Computed values

Task: estimate the AFQMC result for cuprous cyanide (No. 183).
Answer: cohesive energy 5.042 eV/atom

Task: estimate the AFQMC result for GeO2 (I-42d).
Answer: cohesive energy 4.994 eV/atom
In the lab, GeO2 (phase not stated) shows a cohesive energy of 5.01 eV per atom (heats of formation).

Q: What does AFQMC give for BaSrSbI (No. 160)?
A: The cohesive energy is 3.532 eV/atom.

Task: estimate the AFQMC result for RbNa2F3 (No. 71).
Answer: cohesive energy 3.834 eV/atom

Task: estimate the AFQMC result for NaHS (P21/m).
Answer: cohesive energy 2.991 eV/atom

Task: estimate the AFQMC result for SrCaO2 (P4/mmm).
Answer: cohesive energy 5.313 eV/atom

Task: estimate the AFQMC result for AlSiO3 (P-31m).
Answer: cohesive energy 6.151 eV/atom

Task: estimate the AFQMC result for CdGaAsSe (No. 160).
Answer: cohesive energy 2.955 eV/atom

Task: estimate the AFQMC result for thallous iodide (No. 11).
Answer: cohesive energy 2.629 eV/atom
Experiment gives TlI (Cmcm) a cohesive energy of 425 kJ/mol (heats of formation).

Q: What does AFQMC give for Li2Ag2SeS (Pm)?
A: The cohesive energy is 3.227 eV/atom.

Task: estimate the AFQMC result for Zn2SSe (C2).
Answer: cohesive energy 3.026 eV/atom

Q: What does AFQMC give for BiGaO3 (No. 8)?
A: The cohesive energy is 4.454 eV/atom.

Task: estimate the AFQMC result for NaMgBN2 (No. 119).
Answer: cohesive energy 4.476 eV/atom

Task: estimate the AFQMC result for rubidium iodate (No. 160).
Answer: cohesive energy 3.097 eV/atom

Task: estimate the AFQMC result for magnesium boronitride (No. 123).
Answer: cohesive energy 4.569 eV/atom

Q: What does AFQMC give for Mg2BN2Cl (No. 15)?
A: The cohesive energy is 4.768 eV/atom.

Q: What does AFQMC give for AsP3 (No. 146)?
A: The cohesive energy is 3.246 eV/atom.

Q: What does AFQMC give for CsLiZnSe2 (I-4m2)?
A: The cohesive energy is 3.081 eV/atom.

Q: What does AFQMC give for zinc-blende ZnSe (F-43m)?
A: The cohesive energy is 2.874 eV/atom.
As measured, it has a cohesive energy of 2.58 eV per atom (printed per chemical bond, four bonds per atom pair).

Q: What does AFQMC give for BAl2N3 (No. 44)?
A: The cohesive energy is 5.901 eV/atom.

Task: estimate the AFQMC result for sodium cadmium orthophosphate (No. 82).
Answer: cohesive energy 4.566 eV/atom

Task: estimate the AFQMC result for ordered Sr0.5Ca0.5Cl2 (No. 65).
Answer: cohesive energy 4.279 eV/atom

Task: estimate the AFQMC result for Al2SnS (No. 122).
Answer: cohesive energy 3.781 eV/atom

Q: What does AFQMC give for MgB2Se2S2 (No. 8)?
A: The cohesive energy is 4.171 eV/atom.